DFT results

intermetallic Nb₅Ru₃ (No. 123), neutral Nb_Ru (site 2 of 2), 32-atom cell, Ru-rich; HSE06 (remark: doubtful: it includes the strain energy of another functional's geometry); energy of formation: -0.30 eV
W₂ReO₉ (tungsten rhenium oxide) (No. 65), neutral V_O (site 4 of 4), 24-atom cell, from the pure elements; PBEsol; energy of formation: 4.36 eV